Simulation summary

crystal	functional	remark	volumetric mass density [g/cc]	Young modulus [GPa]	mean cationic coordination number ⟨CN⟩	bond length (mean) [angstrom]	formation energy per atom [eV per atom]
glassy Hf0.75Sr0.19Al0.06O1.124N0.437	r²SCAN+rVV10	a learned potential made the glass	8.249	125	5.91	2.211	-3.03